formula, space group, system, method, work function Φ [eV], observed
Ti5Ge4(100) surface, #14, -, DFT (r2SCAN), 5.0, -
Pb (lead), #225, (210) facet, r²SCAN+rVV10, 3.8, Pb (Fm-3m): work function 4.05 eV (photoelectric)
Ba2InBi3, Pnma, (210) surface, DFT (r2SCAN), 3.5, -
La5Sb4S(10-17) surface, #166, -, r²SCAN+rVV10, 3.4, -
Ag2C3S3, P-1, (110) surface, DFT (r2SCAN), 5.5, -
Al2Zr3N(210) surface, #213, -, DFT (r2SCAN), 3.6, -
FeTbSi2(100) surface, #11, -, DFT (r2SCAN), 3.1, -
Rh4Fe3Si(114) surface, #139, -, DFT (r2SCAN), 4.8, -
LiZrGe, P4/nmm, (111) surface, DFT (r2SCAN), 4.2, -
B11 AgTi(001) surface, -, -, DFT (r2SCAN), 3.6, -
FeVAs2(102) surface, #60, -, DFT (r2SCAN), 4.4, -
Co2FeSc(01-15) surface, #166, -, DFT (r2SCAN), 3.8, -
LaBa3S4(10-1) surface, #13, -, r²SCAN+rVV10, 1.7, -
Al4PdSi(10-11) surface, #166, -, DFT (r2SCAN), 4.5, -
TaBaO3(110) surface, #221, -, DFT (r2SCAN), 3.2, -
AlRhSc(112) surface, #62, -, DFT (r2SCAN), 3.9, -
NbGe, P213, (210) surface, DFT (r2SCAN), 4.4, -
NiCoZr(121) surface, #74, -, DFT (r2SCAN), 4.0, -
PtO, P42/mmc, (110) surface, DFT (r2SCAN), 6.2, -
TiNbAs, Pnma, (210) surface, DFT (r2SCAN), 4.0, -
In3Pd2Mg(130) surface, #63, -, DFT (r2SCAN), 4.1, -
Pt3Fe2(010) surface, #43, -, DFT (r2SCAN), 4.5, -
Sn3Y7C2(001) surface, #139, -, r²SCAN+rVV10, 3.1, -
SnGaNb6(211) surface, #200, -, DFT (r2SCAN), 3.9, -